1. 2H-silicon carbide (P6<sub>3</sub>mc, #186): PET-MAD-S 1.6 (machine-learned potential) energy relative to the zinc blende structure 11.98 meV/atom
2. zinc(II) selenide (P4/nmm, #129): LDA (VWN) (remark: doubtful: it includes the strain energy of another functional's geometry) energy relative to the zinc blende structure 180.3 meV/atom
3. wurtzite zinc(II) oxide (P6<sub>3</sub>mc, #186): r2SCAN (remark: doubtful: it includes the strain energy of another functional's geometry) energy relative to the zinc blende structure -9.66 meV/atom
4. GaP (R-3m): PET-MAD-S 1.6 (machine-learned potential) energy relative to the zinc blende structure 130.9 meV/atom